Computed values

- Al(acetylacetonate)(CH3)/IrAl(110) (Al/Ir-terminated), acac: acetylacetonate: rev-vdW-DF2 smallest bond length between Al of the adsorbate and Ir of the surface 2.52 Å, shortest Al-Al bond length at the adsorbate/surface interface 2.76 Å, smallest bond length between C of the adsorbate and Ir of the surface 2.21 Å, smallest bond length between O of the adsorbate and Al of the surface 1.86 Å, Al–C bond length in the adsorbate 1.95 Å, length of the longest C-C bond within the adsorbed species 1.52 Å
- AlH(hfac) adsorbed on Ir(111), hfac: hexafluoroacetylacetonate: rev-vdW-DF2 (remark: a bond is so stretched that an adsorbate may be little more than its pieces; some starts fell apart, so it may be short-lived) smallest bond length between Al of the adsorbate and Ir of the surface 2.44 Å, smallest bond length between H of the adsorbate and Ir of the surface 1.64 Å, smallest bond length between C of the adsorbate and Ir of the surface 2.16 Å, smallest bond length between O of the adsorbate and Ir of the surface 2.13 Å, d_max(Al-O) within the adsorbate 1.87 Å, d_max(O-C) within the adsorbate 1.45 Å